{"formula": "4H-SiC", "sg": "P63mc", "case": "Ti on Si's site next to interstitial O, 4H polytype, charge +1, spin 1/2, on the quasi-cubic site of Si, about Cs symmetry, nucleus: Si with 4 C at 1.87 to 1.91 Å, 4.75 Å from the atom with the most spin", "xc": "r2SCAN on HSE06 geometries", "remark": "the isotropic part lacks core polarization", "²⁹Si isotropic hyperfine coupling constant [MHz]": -18.1, "²⁹Si dipolar hyperfine coupling T (A∥ = a_iso + 2T) [MHz]": -3.35}
{"formula": "diamond cubic Si", "sg": "Fd-3m", "case": "Au on Si's site next to interstitial Li, charge 0, spin 1, about C3v symmetry, nucleus: Si with 3 Si at 2.33 Å and 1 Au at 2.36 Å, 2.36 Å from the atom with the most spin", "xc": "DD-PBE0 on HSE06 geometries", "remark": "the ground state is unsure; rough, as it's sensitive to the k-mesh; the isotropic part lacks core polarization", "²⁹Si isotropic hyperfine coupling constant [MHz]": 13.6, "²⁹Si dipolar hyperfine coupling T (A∥ = a_iso + 2T) [MHz]": 0.78}
{"formula": "alpha-quartz SiO2", "sg": "P3221", "case": "Ga on Si's site next to interstitial Li, charge -1, spin 1/2, about C1 symmetry, nucleus: Si with 4 O at 1.58 to 1.64 Å, 3.39 Å from the atom with the most spin", "xc": "PBEsol on HSE06 geometries", "remark": "this charge is never the stable one; the isotropic part lacks core polarization", "²⁹Si isotropic hyperfine coupling constant [MHz]": -20.3, "²⁹Si dipolar hyperfine coupling T (A∥ = a_iso + 2T) [MHz]": -0.52}
{"formula": "zinc blende Si0.5Ge0.5", "case": "Nb atom occupying a Si lattice site (NbSi), an ordered alloy, charge -1, spin 1, about Td symmetry, nucleus: Si with 4 Ge at 2.40 Å, 6.79 Å from the atom with the most spin, mean of 12 alike, the higher in isotropic coupling's size of 2 such", "xc": "r2SCAN on HSE06 geometries", "remark": "the isotropic part lacks core polarization", "²⁹Si isotropic hyperfine coupling constant [MHz]": 0.67, "²⁹Si dipolar hyperfine coupling T (A∥ = a_iso + 2T) [MHz]": 0.05}
{"formula": "tetragonal ZrSiO4 (zirconium silicate)", "sg": "I41/amd", "case": "Al atom occupying a Si lattice site (AlSi), charge 0, spin 1/2, about Cs symmetry, nucleus: Si with 4 O at 1.62 to 1.64 Å, 3.98 Å from the atom with the most spin", "xc": "DD-PBE0 on HSE06 geometries", "remark": "a lower, rearranged state exists; the isotropic part lacks core polarization", "²⁹Si isotropic hyperfine coupling constant [MHz]": 1.14, "²⁹Si dipolar hyperfine coupling T (A∥ = a_iso + 2T) [MHz]": -0.21}
{"formula": "beta-silicon nitride", "case": "Tc atom occupying a Si lattice site (TcSi), charge 0, spin 1/2, about Cs symmetry, nucleus: Si with 4 N at 1.71 to 1.75 Å, 3.27 Å from the atom with the most spin, mean of 2 alike", "xc": "r2SCAN on HSE06 geometries", "remark": "the isotropic part lacks core polarization", "²⁹Si isotropic hyperfine coupling constant [MHz]": -25.8, "²⁹Si dipolar hyperfine coupling T (A∥ = a_iso + 2T) [MHz]": -1.77}
{"formula": "sinoite (disilicon dinitride oxide)", "case": "P-Al pair (PSi–AlSi), charge -1, spin 1/2, about C1 symmetry, nucleus: Si with 1 O at 1.62 Å and 3 N at 1.71 to 1.73 Å, 2.98 Å from the atom with the most spin", "xc": "PBEsol on HSE06 geometries", "remark": "this charge is never the stable one; the isotropic part lacks core polarization", "²⁹Si isotropic hyperfine coupling constant [MHz]": -20.0, "²⁹Si dipolar hyperfine coupling T (A∥ = a_iso + 2T) [MHz]": -1.40}
{"formula": "α-alumina", "sg": "R-3c", "case": "Si-Cl pair (SiAl–ClO), charge -1, spin 1/2, about C1 symmetry, nucleus: Si with 3 O at 1.84 to 2.03 Å, part of the defect and with the most spin", "xc": "DD-PBE0 on HSE06 geometries", "remark": "the isotropic part lacks core polarization", "²⁹Si isotropic hyperfine coupling constant [MHz]": -857, "²⁹Si dipolar hyperfine coupling T (A∥ = a_iso + 2T) [MHz]": -79.4}